Calculated properties

Formula & Space group & Functional & Remark & Total magnetic moment per atom [μ_B/atom] \\
\hline
Mg8PtCd7Sn16P32 & P-4 & HSEsol & - & 0.00 \\
titanium tantalum sulfide (TiTa3S6) & Pmma & r2SCAN+rVV10 & the magnetic order is undecided & 0.00 \\
La2SnO & P21/c & r2SCAN meta-GGA & - & 0.00 \\
Nb2Ag2Hg7Pb5S4 & P3m1 & r2SCAN meta-GGA & - & 0.00 \\
L12 TaCo3 & Pm-3m & r2SCAN meta-GGA & - & 0.46 \\
Yb3Al2Si3O12 & Ia-3d & r2SCAN meta-GGA & - & 0.00 \\
Ni9Zn11 intermetallic & P4/m & r2SCAN meta-GGA & - & 0.00 \\
thallium scandium tungsten oxide (TlScW2O8) & P2/c & r2SCAN meta-GGA & - & 0.00 \\
Sc6Mg2B8F & P3m1 & r2SCAN meta-GGA & - & 0.00 \\
cesium titanium tantalum sulfide (CsTi2TaS6) & P-62m & r2SCAN meta-GGA & - & 0.01 \\
lithium zinc gallium oxide (LiZn2GaO4) & Pmn21 & r2SCAN meta-GGA & - & 0.00 \\
tantalum aluminum carbide (Ta2Al4C5) & R-3m & r2SCAN meta-GGA & - & 0.00 \\
yttrium cadmium scandium telluride (YCd2Sc3Te8) & R-3m & r2SCAN+rVV10 & - & 0.00 \\
Al2Si2O7 & C2/m & HSE06 hybrid DFT & - & 0.00 \\
calcium nickel oxide (CaNiO3) & R-3 & r2SCAN+U & - & 0.00 \\
Ca8HgGe15O40 & P1 & r2SCANh & - & 0.00 \\
ordered TiGe0.125Si0.875 & P-1 & r2SCAN meta-GGA & - & 0.00 \\
Ta5C4N & P63/mmc & r2SCAN meta-GGA & - & 0.00 \\
beta-MgCl2 & P-3m1 & r2SCAN+rVV10 & - & 0.00 \\
calcium cadmium oxide (Ca2CdO3) & Fddd & r2SCAN meta-GGA & - & 0.00 \\
cesium zinc tin selenide (Cs2ZnSnSe4) & P42/mcm & r2SCAN+rVV10 & - & 0.00 \\
AgCl & P63/mmc & rev-vdW-DF2 & - & 0.00 \\
Mg3ZnBe4Te8 & P1 & r2SCAN+rVV10 & - & 0.00 \\
barium vanadium oxide (Ba5V3O13) & P-3 & r2SCAN+U & - & 0.00 \\
scandium indium telluride (ScInTe2) & R-3m & r2SCAN meta-GGA & - & 0.00 \\
HfSn2GeO8 & I-42m & r2SCAN meta-GGA & - & 0.00 \\
yttrium cobalt osmium silicide (Y2CoOs3Si4) & P42/mcm & r2SCAN meta-GGA & - & 0.00 \\
actinium rhodium silicide (AcRhSi3) & P4/nmm & r2SCAN meta-GGA & - & 0.00 \\
WRu2Ir intermetallic & Pmm2 & r2SCAN meta-GGA & - & 0.00 \\
BaPbTi2O6 & I4mm & HSEsol & - & 0.00 \\
Ag2CdSnSe2S2 & Pc & r2SCAN+rVV10 & - & 0.00 \\
Mg2Cd3ZnO6 & C2/m & r2SCAN meta-GGA & - & 0.00 \\